Formula; Symmetry; System; Theory; Remark; Calculated energy gap [eV]
ThSrBr₆; R3̄; (0001)-plane biaxial strain: -1%; r2SCAN meta-GGA; -; 4.4
CdCa₃F₈; Pm3̄m; -; LDA (VWN); -; 4.8
Cu₂CaSiS₄; I4̄2m; -; GW (G₀W₀@HSE06); doubtful: the k-mesh, or the interpolation on it, may be too coarse; 3.1
ordered ZnS₀.₅Se₀.₅; Pmm2; -; GGA-PBEsol; -; 1.6